1. cubic hafnium iron antimonide HfFeSb (F-43m), compare: mixture: LDA theoretical Kohn–Sham gap in the local-density approximation (LDA) 0.00 eV
2. Li8Ca5MgSi4N12 (C2/m): r2SCAN V/N 11 Å³ per atom
3. tetragonal cadmium zinc telluride Cd4ZnTe5 (I-4): r2SCAN ε_elec from r2SCAN 7.58
4. cubic MoSeCl (F-43m): r2SCAN+rVV10 bulk modulus B 69 GPa